Computed values

Mg3Sb2O8 in R-3m was studied in DFT (r2SCAN), where its lowest optical phonon at the zone centre (negative if imaginary) equals 124.7 cm⁻¹, its mean electronic relative permittivity equals 3.434, its long-wavelength refractive index (mean over directions) equals 1.853 and its birefringence (extraordinary less ordinary index) equals 0.060.
Within PET-MAD-S 1.6 (machine-learned potential), SrCu2SiS4 in I-42m is found to have a lowest optical phonon at the zone centre (negative if imaginary) of 54.13 cm⁻¹.
Within PET-MAD-S 1.6 (machine-learned potential), Hf4AuZnN2 in P-6m2 is found to have a formation energy of -1.1 eV per atom.
SrPdCu4 in F-43m was studied in MS0, where its computed band gap equals 0.0 eV.
Hf3Fe2Ni in P4/mmm (uniaxial strain ∥ [100]: +2%) was studied in DFT (PBEsol), where its density of states within about 0.2 eV of the Fermi level equals 0.849 states/eV per atom, its energy relative to the unstrained cell equals 4.310 meV/atom and its uniaxial stress, positive in tension equals 4.162 GPa.
Within AM05, Au2CdHfSe2Te2 in Fmm2 is found to have a mean electron effective mass of 0.27 electron masses.
LiVCoAl in F-43m (+2.4% biaxial strain in the (001) plane) was studied in DFT (PBEsol), where its lowest optical phonon at the zone centre (negative if imaginary) equals 220.3 cm⁻¹.
YCoIrGe2 in I-4m2 was studied in DFT (PBEsol), where its bulk modulus equals 154 GPa.